First-principles data

compound, symmetry, case, theory, remark, result
HfTiO₄, P-42₁m, -, r²SCAN, -, volume 11.4 Å³/atom
GaAl2BN4, Pm, -, PET-OMat-S (machine-learned potential), -, minimum optical phonon frequency ω_min at the Γ point (imaginary modes negative) -217.8 1/cm
AuPb₂Sn₂, Aea2, -, GGA-PBE, -, volume 28.3 Å³/atom
CdHgZnTe₃, Imm2, "(001) biaxial strain, ε = +1.5%", CHGNet 0.3.0 (machine-learned potential), -, elastic strain energy 0.411 meV atom⁻¹; avg. in-plane stress (+ = tension) 0.137 GPa
SrAl₂HfO₆, R32, at 8 GPa, mBJ, -, electron effective mass m* 0.88 m_0
ZrSi₅N₈, R-3m, -, MACE-MPA-0 (machine-learned potential), -, volume 9.4 Å³/atom
TaNb₄C₅, R-3m, "(0001) biaxial strain, ε = +3%", GGA-PBE, -, elastic strain energy 34.45 meV atom⁻¹; avg. in-plane stress (+ = tension) 15.79 GPa
CdMnTe2, Cm, +1.5% shear strain between [100] and [010], GGA-PBEsol, "doubtful: the k-points may have missed a band edge, or a crossing of bands", m_h* (harmonic average over directions) 0.500 m_0
BaCaW2O8, I-4, at 10 GPa, r²SCAN, -, volume 13.4 Å³/atom
W₇Mo, C2/m, "(001)-plane biaxial strain: +1.5%, cell clamped out of plane", PET-OMAD-S (machine-learned potential), -, elastic strain energy 13.94 meV atom⁻¹; avg. in-plane stress (+ = tension) 9.201 GPa
WN, P6₃mc, -, r²SCAN, -, "near-Fermi-level density of states (DOS, window half-width ≈ 0.2 eV) 0.648 states/eV per atom; avg. Fermi velocity v_F 4.145 10⁵ m/s"
KCaZrNbO₆, F-43m, -, GGA-PBEsol, -, volume 13.2 Å³/atom